According to PBE0@PBE, MgCdZn2S4 [P3m1] (+3% uniaxial strain along [0001]) has a computed minimum direct band gap of 3.327 eV.